Compound, Space group, Case, Method, Remark, Result
SrZnBiF, "P4/nmm, No. 129", "+1.5% (001) biaxial strain, out-of-plane dimension fixed", GGA-PBEsol, -, strain energy per atom 3.620 meV atom⁻¹; direction-averaged in-plane stress σip (positive for tension) 1.680 GPa
Hf2Nb2WC5, "R3m, No. 160", +0.8% (0001) biaxial strain, MACE-MPA-0 (machine-learned potential), -, strain energy per atom 2.553 meV atom⁻¹; direction-averaged in-plane stress σip (positive for tension) 4.367 GPa
Li3SeH, Pm-3m, "+1% biaxial strain in the (111) plane, other dimensions held", DFT-LDA, -, strain energy per atom 0.800 meV atom⁻¹; direction-averaged in-plane stress σip (positive for tension) 1.165 GPa
Lu3ScSb4, "Pm-3m, No. 221", uniaxial [111] strain of +3%, r²SCAN, doubtful, strain energy per atom 3.683 meV atom⁻¹
TaMo3, Immm, -1% uniaxial strain along [001], PET-OMAD-S (machine-learned potential), -, strain energy per atom 1.094 meV atom⁻¹; longitudinal stress in uniaxial tension (+) or compression (−) -2.168 GPa
4H-Ge, P63/mmc, +1.5% shear strain between [11-20] and [1-100], GFN1-xTB (tight binding), -, strain energy per atom 0.568 meV atom⁻¹; shear stress σs 0.487 GPa
MgPdAu6, "I4/mmm, No. 139", -1.6% (001) biaxial strain, r²SCAN, doubtful, strain energy per atom 2.721 meV atom⁻¹
rhombohedral elemental bismuth, "R-3m, No. 166", +2% (10-10) biaxial strain, PET-OMAD-S (machine-learned potential), -, strain energy per atom 3.966 meV atom⁻¹; direction-averaged in-plane stress σip (positive for tension) 0.885 GPa
NaZn4As3, R-3m, -0.8% uniaxial strain along [11-20], r²SCAN, -, strain energy per atom 0.489 meV atom⁻¹; longitudinal stress in uniaxial tension (+) or compression (−) -0.895 GPa
antiperovskite Ti3InN, -, +1.2% (111) biaxial strain, r²SCAN, -, strain energy per atom 1.377 meV atom⁻¹; direction-averaged in-plane stress σip (positive for tension) 1.867 GPa
SrAg2SnS3Se, "P1, No. 1", uniaxial [010] strain of +0.75%, optPBE-vdW, -, strain energy per atom 0.084 meV atom⁻¹; longitudinal stress in uniaxial tension (+) or compression (−) 0.186 GPa
Os2PO5, "I41/amd, No. 141", uniaxial [001] strain of -2%, r²SCAN, doubtful, strain energy per atom 2.262 meV atom⁻¹